DFT results

According to r²SCAN, rhombohedral EuY(BO3)2 in R-3, #148 has a formation energy per atom of -3.15 eV/atom. At the r²SCAN+U level, trigonal Ba8CoNb6O24 in P-3m1, #164 shows an effective hole mass parallel to the ab plane of 4.6 m0. According to r²SCAN, hexagonal Y5Ge3O in P63/mcm, #193 (remark: metallic, and in good metals electrons carry most of the heat) has a Pugh's ratio B/G of 1.37, a longitudinal sound velocity v_L of 5.54 km/s, a transverse sound velocity of 3.37 km/s, a Debye velocity of 3.72 km/s, a Debye temp. of 398 K and a κ_L,min of 0.88 W/(m·K). At the r²SCAN level, RbCuCdF6 in Imma shows a hole effective mass along the a axis of 3.8 m0, a hole effective mass along c of 4.7 m0 and a hole effective mass along [010] of 9.7 m0. At the r²SCAN+U shifted to the HSE06 gap level, LiSrCoF6 in P21/c shows an optical absorption edge at 1 μm⁻¹ (direct transitions only) of 4.34 eV, a calculated absorption edge offset above E_g of 0.02 eV, an optical absorption edge at 10 μm⁻¹ (direct transitions only) of 5.19 eV, an α_dir(589 nm) of 0.00 per μm and a theoretical maximum power conversion efficiency of a 0.5 μm thick solar cell from direct absorption of 0.0 %. At the r²SCAN+rVV10 level, orthorhombic RbTh2Se6 in Immm, #71 shows an unscreened plasma frequency of 3.95 eV, an rms band velocity at the Fermi level of 14.6 ×10⁵ m/s, a bulk resistivity × electron mean free path of 46.0 ×10⁻¹⁶ Ω m², a minimum unscreened plasma frequency of 0.12 eV, a highest plasma frequency ω_p in any direction of 6.83 eV and a ρ_0λ along the best axis of 15.4 ×10⁻¹⁶ Ω m². According to r²SCAN, orthorhombic Ca7Ag3N2 in Cmmm, #65 has an imaginary dielectric function ε_2 (interband only) at 0.5 eV of 48, an imaginary dielectric function ε_2 (interband only) at 0.75 eV of 22, an imaginary dielectric function ε_2 (interband only) at 1 eV of 6.1, an imaginary dielectric function ε_2 (interband only) at 1.25 eV of 3.4, an imaginary dielectric function ε_2 (interband only) at 1.5 eV of 3.1 and an imaginary dielectric function ε_2 (interband only) at 2 eV of 5.5. According to r²SCAN, monoclinic La2Cu2Ag3 in C2/m, #12 has an average volume per atom of 21.3 Å^3/atom. At the HSE06 level, tetragonal Rb4TlBr5 in I4/m, #87 shows a calculated energy band gap of 4.64 eV. At the r²SCAN level, BaPdRuO6 in P312 shows a Ba 5p orbital occupancy per atom of 5.9, a DOS-weighted average of E − E_F over occupied Ba 5p states of -11.19 eV, a Pd 4d orbital occupancy per atom of 7.8, a DOS-weighted average of E − E_F over occupied Pd 4d states of -4.41 eV, a Ru 4d orbital occupancy per atom of 5.5 and a DOS-weighted average of E − E_F over occupied Ru 4d states of -4.82 eV. According to r²SCAN, cubic ordered Zr0.5Ti0.5Co in Fm-3m, #225 has an average volume per atom of 15.0 Å^3/atom. According to r²SCAN, CaAgSn2 in I4/mmm has a 11 component of the elastic stiffness tensor in Voigt notation of 92.7 GPa, a 12 component of the elastic stiffness tensor in Voigt notation of 26.2 GPa, a 13 component of the elastic stiffness tensor in Voigt notation of 44.3 GPa, a 33 component of the elastic stiffness tensor in Voigt notation of 65.7 GPa, a 44 component of the elastic stiffness tensor in Voigt notation of 31.7 GPa and a 66 component of the elastic stiffness tensor in Voigt notation of 18.5 GPa. According to r²SCAN, trigonal SrMg2P2 in P-3m1, #164 has an average electron effective mass of 0.41 m0. According to r²SCAN, monoclinic Sc6PSe5 in C2/m, #12 has a DOS(E_F) of 0.48 per eV per atom. At the r²SCAN level, Y3In3Al2 in Cmcm shows an interband ε_2 averaged over 800–2500 nm of 33. At the r²SCAN level, orthorhombic Y5NbRu6 in Immm, #71 shows a V_zz(Nb) of 0.91 ×10²¹ V/m², a niobium electric field gradient (EFG) asymmetry parameter of 0.61, a Nb NQCC (absolute value) of 7.06 MHz and a maximum niobium nuclear quadrupole resonance (NQR) frequency of 1.14 MHz. According to r²SCAN+rVV10, monoclinic Tl5NpSe4 in C2/m, #12 has a formation energy per atom of -0.78 eV/atom. At the r²SCAN level, tetragonal BaCa2Zn3 in P4/mmm, #123 shows a reflectance at a wavelength of 450 nm of 56 %, a reflectance at a wavelength of 550 nm of 56 %, a reflectance at a wavelength of 633 nm of 66 % and a reflectance at a wavelength of 650 nm of 65 %. According to r²SCAN, rhombohedral Y4ScIn3 in R-3m, #166 has a ⟨V_Bader⟩(Y) of 19.5 Å^3, a ⟨V_Bader⟩(Sc) of 20.0 Å^3 and a ⟨V_Bader⟩(In) of 39.8 Å^3. At the r²SCAN+rVV10 shifted to the HSE06 gap level, orthorhombic CaAg2GeSe4 in I222, #23 shows a long-wavelength index of refraction of 2.74, an electronic dielectric constant of 7.51, a real refractive index (589 nm) of 3.07, an optical anisotropy Δn in the long-wavelength limit of 0.262, a Δn at 589 nm of 0.420 and an optical absorption edge at 1 μm⁻¹ (direct transitions only) of 1.89 eV. At the r²SCAN level, monoclinic Ni4Ge3As9 in Cm, #8 shows an orbital-resolved DOS at E_F for Ni 3d (eV⁻¹ per Ni atom) of 0.37, an orbital-resolved DOS at E_F for Ge 4s (eV⁻¹ per Ge atom) of 0.019, an orbital-resolved DOS at E_F for Ge 4p (eV⁻¹ per Ge atom) of 0.15, an orbital-resolved DOS at E_F for As 4s (eV⁻¹ per As atom) of 0.053 and an orbital-resolved DOS at E_F for As 4p (eV⁻¹ per As atom) of 0.17. According to r²SCAN, cubic RbLi4Cu3F12 in Im-3, #204 has a net spin moment of 0.10 μB/atom. According to r²SCAN, rhombohedral CaGa2SnO6 in R3, #146 has a 11 component of the elastic stiffness tensor in Voigt notation of 308 GPa, a 12 component of the elastic stiffness tensor in Voigt notation of 156 GPa, a 13 component of the elastic stiffness tensor in Voigt notation of 88.1 GPa, a 33 component of the elastic stiffness tensor in Voigt notation of 237 GPa, a 44 component of the elastic stiffness tensor in Voigt notation of 62.9 GPa and a 14 component of the elastic stiffness tensor in Voigt notation of 15.9 GPa. According to r²SCAN, Ca3Rh7Ga2 in R-3m has an imaginary dielectric function ε_2 (interband only) at 0.5 eV of 85, an imaginary dielectric function ε_2 (interband only) at 0.75 eV of 66, an imaginary dielectric function ε_2 (interband only) at 1 eV of 63, an imaginary dielectric function ε_2 (interband only) at 1.25 eV of 53, an imaginary dielectric function ε_2 (interband only) at 1.5 eV of 42 and an imaginary dielectric function ε_2 (interband only) at 2 eV of 21. At the r²SCAN+U+rVV10 shifted to the HSE06 gap level, KCoRhCl6 in C2 shows a refractive index along the c axis at 589 nm of 1.88, a refractive index at 589 nm for light polarized along a of 1.95 and a refractive index along the b axis at 589 nm of 1.95. According to r²SCAN+rVV10, rhombohedral NaAgPb2I6 in R3, #146 has a distance between the nearest silver and iodine atoms of 3.03 Å, a distance between the nearest sodium and iodine atoms of 3.12 Å and a distance between the nearest lead and iodine atoms of 3.20 Å. According to r²SCAN+rVV10, tetragonal Rb4RhTeCl12 in P4/mmm, #123 has an unsigned on-site spin magnetic moment (Rh, w/ SOC) of 0.37 Bohr magnetons and a total spin magnetic moment with spin-orbit coupling of 0.65 μB per formula unit. At the r²SCAN level, CaNi3ZnC in P6/mmm shows a ⟨V_Bader⟩(Ca) of 12.6 Å^3, a ⟨V_Bader⟩(Ni) of 13.1 Å^3, a ⟨V_Bader⟩(Zn) of 14.9 Å^3 and a ⟨V_Bader⟩(C) of 8.6 Å^3. At the r²SCAN+rVV10 level, monoclinic SrGe3Se4 in Pm, #6 shows a 44 component of the elastic stiffness tensor in Voigt notation of 26.6 GPa, a 55 component of the elastic stiffness tensor in Voigt notation of 16.8 GPa, a 66 component of the elastic stiffness tensor in Voigt notation of 41.6 GPa, a 15 component of the elastic stiffness tensor in Voigt notation of -4.4 GPa, a 25 component of the elastic stiffness tensor in Voigt notation of 4.3 GPa and a 35 component of the elastic stiffness tensor in Voigt notation of 1.3 GPa. According to HSE06, trigonal NaPbAlF6 in P-31c, #163 has a calculated energy band gap of 6.69 eV. According to r²SCAN+U, monoclinic La2MnRhO6 in C2/m, #12 has a mean Bader effective charge Q_B of La of 2.15 e, a mean Bader effective charge Q_B of Mn of 1.81 e, a mean Bader effective charge Q_B of Rh of 1.34 e and a mean Bader effective charge Q_B of O of -1.24 e. According to r²SCAN, Eu2MgReO6 in P21/c has a DOS(E_F) of 0.72 per eV per atom.